We ran a mean-field microkinetic model on r2SCAN+rVV10//rev-vdW-DF2 (worse than guessing on published processes) on thermal ALD of CoSi2 on Si-terminated CoSi2(111) from CoCp(CO)2, then SiH4 (doses: 10 Pa for 2 s then 100 Pa for 10 s, with 5 s purges) (remark: this model missed its lab check; growth from the precursor alone may be false; the model has no sink for the precursor's carbon, so any that stays limits growth; no growth of CoSi2, with solid SiC favoured; that may be false, as this functional puts deposition too far uphill) and found that its net Co growth per cycle (400 °C) is 0.019 atoms/nm² and its net Si growth per cycle (400 °C) is 0.039 atoms/nm².